Computed values

r²SCAN + Boltzmann transport with electron-phonon scattering run on HfMo2 intermetallic [Fd-3m, no. 227] (remark: this method missed its lab check) finished: phonon-limited electrical resistivity at 295 K = 11.9 μΩ-cm, electron mean free path at 295 K, ρλ/ρ_ph = 10.1 nm
r²SCAN run on Cu3Au intermetallic [Pm-3m, no. 221], (111) antiphase boundary, displacement vector 1/2[1-10] (remark: this method missed its lab check) finished: fault energy per unit area = 96.3 mJ/m²
r²SCAN+rVV10//rev-vdW-DF2 run on the reaction SiClCH2CHCH2* → CH2CHCH2* + SiCl* on Ni/Si-terminated NiSi(111) (remark: the same calculation in rev-vdW-DF2 missed its lab check; the surface itself rearranges) finished: activation barrier relative to the adsorbed reactant = 1.09 eV
r²SCAN run on a-InGaZnO4 obtained at a quenching rate of 3 K ps⁻¹, Ga atom (bonded to 4 O; 3.87 Å from the defect) (the lower in shift of 2 such) at interstitial H (charge -1; as H on metal; nearest metals Zn at 1.8 Å, In at 1.9 Å, Zn at 2.5 Å, In at 3.4 Å and Zn at 3.5 Å) (remark: not checked against measurements; a learned potential made the glass; usually not the lowest form at this charge; includes a lasting rearrangement of the glass; without the cell's charged background, about 0.2 eV higher per unit of positive charge; with the core hole its sign may differ) finished: initial-state Ga 1s binding energy relative to the average for gallium in the defect-free film = -0.04 eV, Ga 1s binding energy shift in the initial-state approximation, relative to the same atom without the defect = 0.15 eV
r²SCAN ΔSCF run on TiN(111)/o-Hf0.5Zr0.5O2/TiN(111) heterostructure with extra O at an areal density of 5.6 nm⁻², O atom (bonded to 1 Hf at 2.03 Å and 3 Ti at 2.12 to 2.15 Å; 3.1 Å from the defect's centre; 1.2 Å outside the electrode's outer plane that the polarization points towards) at Al on Hf's site (3.1 Å into the orthorhombic Hf0.5Zr0.5O2 from the electrode's outer plane that the polarization points towards) in a stack (remark: atoms' shifts narrowly missed their lab check; one small model of the interface; the oxide has a head-to-head domain wall; the oxide's binding energies are probably too high) finished: O 1s XPS peak position in binding energy (E_F = 0, calibrated to one measured peak) = 531.43 eV
DD-PBE0 on HSE06 geometries run on monoclinic zirconium(IV) oxide, substitutional aluminum on the zirconium site (AlZr), charge 0, spin 1/2, about C1 symmetry, nucleus: Zr with 7 O at 2.04 to 2.30 Å, 4.77 Å from the atom with the most spin (remark: a lower, rearranged state exists; the isotropic part is numerically unsure by about 3 MHz; the isotropic part lacks core polarization) finished: ⁹¹Zr isotropic hyperfine coupling constant = -0.21 MHz
r²SCAN-D4//ωB97X-D3(BJ) run on dissociative electron attachment to gas-phase RuF5 yielding F⁻ and RuF4 (remark: not checked against measurements) finished: thermodynamic threshold (T = 0 K) = -0.24 eV
LAK on r²SCAN geometries run on amorphous multicomponent oxide with In, Ga and Zn cations in a mole ratio of 3:2:1, O atom (bonded to 1 In and 2 Ga; 3.11 Å from the defect) at interstitial H (charge -1; as a hydroxyl; nearest metals Ga at 2.4 Å, Zn at 2.6 Å, In at 2.7 Å, Ga at 2.8 Å and In at 2.9 Å) (remark: such values missed their lab check; a learned potential made the glass; it may ionize in a larger cell; metals trap two of the electrons, and in HSE06 such forms are almost never as stable as charge +1) finished: ¹⁷O quadrupole coupling C_Q (eQV_zz/h) = 3.47 MHz
r²SCAN run on corundum (aluminum(III) oxide), substitutional fluorine on the oxygen site paired with substitutional chlorine on the oxygen site (FO–ClO), net charge 0 e (remark: such values missed their lab check, which had only other elements) finished: initial-state chemical shift of the aluminum 2p binding energy for one atom 1.3 Å from the centre of the defect, referenced to the perfect lattice = -0.42 eV, initial-state chemical shift of the aluminum 2p binding energy for one atom 2.1 Å from the centre of the defect, referenced to the perfect lattice = 0.17 eV, initial-state chemical shift of the aluminum 2p binding energy for one atom 2.7 Å from the centre of the defect, referenced to the perfect lattice = 0.13 eV, initial-state Al 2p core-level shift (CLS, binding-energy scale) from the perfect lattice for one atom in the shell 2.9 Å from the defect center, ranked 3rd of the shell's 3 site classes by decreasing value = -0.59 eV, initial-state Al 2p core-level binding energy shift relative to the pristine crystal for an atom 2.9 Å from the defect center (2nd highest value among 3 inequivalent site types at that distance) = 0.01 eV, Al 2p binding energy shift from the defect-free crystal in the initial-state approximation, for one atom 2.9 Å from the defect centre (highest value of 3 site types at this distance) = 0.33 eV
ωB97X-D3(BJ) run on pre-reactive complex of C6H5NH2 and Si(O)(OSiH3)2 leading to Si(OH)(OSiH3)2(NHC6H5) in the gas phase, singlet; second reactant: a molecular model of a silanone, which is an Si=O; surface modeled: silica finished: distance between the H and N atoms whose bond is broken in the reaction = 1.02 Å, Mayer bond order of the reaction's scissile H–N bond = 0.93, H-O internuclear distance for the bond formed in going from reactants to products = 2.85 Å, H-O Mayer bond order (bond formed by the reaction) = 0.00, Si-N internuclear distance for the bond formed in going from reactants to products = 1.94 Å, Si-N Mayer bond order (bond formed by the reaction) = 0.66
r²SCAN ΔSCF on r²SCAN+rVV10 geometries run on clean C54 TiSi2(001) surface, surface Ti atom (bonded to 8 Si, and to Cl of the adsorbate; 0.1 Å above the adsorbate-free surface's top heavy atom; one of 3 alike) beside intact adsorbed BCl3, adsorbed at an areal density of 0.64/nm² (remark: its lab check passed, but had no case like this; the thin slab distorts; the surface is metastable, as it has a lower form; its calibration, in a metal, may not carry over) finished: BE(Ti 2p3/2) relative to the Fermi edge with single-line experimental calibration = 454.02 eV
r²SCAN-D4//ωB97X-D3(BJ) run on the gas-phase dissociative ionization e⁻ + CoCl2(NHMe2) → CoCl(NHMe2)⁺ + Cl + 2 e⁻ (remark: not checked against measurements) finished: thermodynamic threshold (T = 0 K) = 10.94 eV